Simulation summary

Ti incorporated on the Nb sublattice in KNb3O8 in Cmcm (4c site at fractional coordinates (0, 0.76, 0.25), growth optimized for forming this defect) was studied in r2SCAN with HSE06 band edges, where its defect formation energy with EF halfway between the VBM and CBM equals 0.95 eV.
Tm incorporated on the La sublattice in H-BLaO3 in P2_1/m (defect formation energy minimized over growth conditions) was studied in r2SCAN with HSE06 band edges (remark: further charges may be stable), where its defect formation energy with EF halfway between the VBM and CBM equals 0.72 eV.
W incorporated on the At sublattice in At4GeO12 in P-1 (2i site, fractional coordinates 0.49, 0.78, 0.73, in equilibrium with the competing phases the host would decompose into) was studied in r2SCAN with HSE06 band edges, where its defect formation energy with EF halfway between the VBM and CBM equals 0.42 eV.
Interstitial Ba in rock-salt BaO in Fm-3m (in the growth that favours it most) was studied in r2SCAN with HSE06 band edges (remark: further charges may be stable), where its defect formation energy with EF halfway between the VBM and CBM equals 1.87 eV.